Rb2NaYF6 [I4/m] | r²SCAN+rVV10, fully quasi-harmonic | fully quasi-harmonic mean linear thermal expansivity at T = 300 K computed with r2SCAN 36.1 ×10⁻⁶ K⁻¹
LiCu2Ge [Fm-3m, no. 225] | DFT (r2SCAN) | fully quasi-harmonic mean linear thermal expansivity at T = 300 K computed with r2SCAN 27.8 ×10⁻⁶ K⁻¹ | percentage of the positive CTE contribution offset by negative-Grüneisen modes at 300 K (r2SCAN) 0.0 %
BaIrSbF [P4/mmm] | r²SCAN, fully quasi-harmonic | fully quasi-harmonic mean linear thermal expansivity at T = 300 K computed with r2SCAN 13.4 ×10⁻⁶ K⁻¹
ordered Zr0.5Ti0.5B2 [P6/mmm, no. 191] | DFT (r2SCAN) | fully quasi-harmonic mean linear thermal expansivity at T = 300 K computed with r2SCAN 5.2 ×10⁻⁶ K⁻¹ | percentage of the positive CTE contribution offset by negative-Grüneisen modes at 300 K (r2SCAN) 0.0 %